AlCd2In3O8 (R-3m), Sn_In, 1 out of 6 | LDA (remark: doubtful: it includes the strain energy of another functional's geometry) | energy of substitution 0.06 eV
HgPb2Sr4 (R-3m), K_Sr (7-fold site), 1 out of 16 | r2SCAN+rVV10 | energy of substitution 1.39 eV
CdHgTe2 (P3m1), Cu_Cd (site 3 of 3), 1 out of 9 | optB88-vdW (remark: doubtful: it includes the strain energy of another functional's geometry) | energy of substitution 1.04 eV
AuPt9Rh2 (P4/mmm), Co_Rh, 1 out of 4 | MACE-MPA-0 (machine-learned potential) | energy of substitution -0.23 eV
rocksalt CaO (Fm-3m), Ag_Ca, 1 out of 27 | r2SCAN | energy of substitution 6.58 eV
As4NiPdSr2 (Pm), Cd_Pd, 1 out of 4 | r2SCAN (remark: doubtful: it includes the strain energy of another functional's geometry) | energy of substitution 1.34 eV
CuSn2S4 (I41/amd), Zn substituting for Cu, 1 in 4 | r2SCAN (remark: doubtful: it includes the strain energy of another functional's geometry) | energy of substitution -0.24 eV
AlCCr2 (R3m), Ti_Cr (site 2 of 2), 1 out of 14 | PBEsol | energy of substitution -1.03 eV